bare Mo(110) vs. hydroxylated monoclinic ZrO2(-111) (4.5 bridging OH nm⁻²), initial uptake of MoO2Cl2 after the inhibitor 3-hexyne (100 Pa; a layer with a one-molecule gap in each cell wherever it stays), precursor supplied at 10 Pa by transition-state theory on r²SCAN+rVV10 (no better than guessing on published processes) (remark: this method missed its lab check on sticking probabilities; first steps on ideal surfaces, not a film's selectivity; this approach missed its lab check on selectivity; uptake on Mo(110) may be too high; uptake on ZrO2 is rough) → log10 uptake rate on Mo(110) minus log10 uptake rate on ZrO2 at 250 °C 0.0, log10 uptake rate on Mo(110) minus log10 uptake rate on ZrO2 at 400 °C 0.0, log10 uptake rate on Mo(110) minus log10 uptake rate on ZrO2 at 550 °C 0.0